Calculated properties

| Formula | Space group | experiment | Theory | Result |
|---|---|---|---|---|
| AgCd2AlTe4 | I-42m | - | r2SCAN+rVV10 | particle elongation (Gibbs–Wulff construction) 1; equilibrium morphology flatness 1; fractional area of the dominant set of symmetry-equivalent faces on the Wulff polyhedron 44 %; mean surface energy of the equilibrium morphology 0.42 J m⁻²; 5 nm particle formation energy -0.347 eV/atom; sphericity of the Wulff shape 0.94 |
| hexagonal erbium silicide Er5Si3(0001) surface | P63/mcm | - | r²SCAN | WF 2.48 eV |
| hexagonal InGaO3 | - | InGaO3 (β-Ga2O3 type, C2/m): band gap 3.3 eV (approximate) | DD-RSH-CAM with spin-orbit coupling | calculated energy gap 4.48 eV |
| tetragonal Fe-Co-Al compound Fe3Co4Al | P4/mmm | - | r²SCAN | formation energy -0.31 eV/atom |